Task: estimate the scalar-relativistic r2SCAN result for an isolated pair of neutral Rh and Cd atoms (lowest electronic state found, the interaction energy over the bare nuclei's repulsion) (remark: not checked against measurements).
Answer: screening function (2.4 Å apart) -5.61e-05

Q: What does scalar-relativistic r2SCAN give for an isolated pair of neutral Pd and Cs atoms (lowest electronic state found, the interaction energy over the bare nuclei's repulsion) (remark: not checked against measurements)?
A: The screening function (2.4 Å apart) is -0.000122.